CsRb5Au2Br4 [No. 12] by r2SCAN meta-GGA (remark: doubtful) -> hole mass (harmonic mean over directions) 1.544 m_e
Ca5Sb2OTe [No. 123] by r²SCAN+rVV10 -> hole mass (harmonic mean over directions) 0.248 m_e
Pb4CdS3Se2 [No. 107] by r²SCAN+rVV10 -> hole mass (harmonic mean over directions) 0.234 m_e
SrCa2SSe2 [No. 71] by DFT-LDA -> hole mass (harmonic mean over directions) 0.420 m_e
SbNS [No. 14] by rVV10 -> hole mass (harmonic mean over directions) 0.843 m_e
Rb2SICl3Br2 [No. 42] by DFT (PBEsol) (remark: doubtful) -> hole mass (harmonic mean over directions) 1.004 m_e
KCsO [No. 129] by DFT-LDA (remark: doubtful) -> hole mass (harmonic mean over directions) 5.857 m_e
YAlN2 [No. 156] by r2SCAN meta-GGA -> hole mass (harmonic mean over directions) 1.806 m_e
MgSrNF [R3m] by EV93 (remark: doubtful) -> hole mass (harmonic mean over directions) 1.081 m_e
aluminum orthoniobate [No. 216] by BLYP (remark: doubtful) -> hole mass (harmonic mean over directions) 2.312 m_e
In2Ga5P7 [No. 160] by DFT (PBEsol) -> hole mass (harmonic mean over directions) 0.266 m_e, shear modulus (Hill average) 44.39 GPa, Young's modulus (Hill average) 111.9 GPa, elastic constant C11 143.1 GPa, elastic constant C12 46.70 GPa
Sr2SbH [No. 129] by TASK -> hole mass (harmonic mean over directions) 0.600 m_e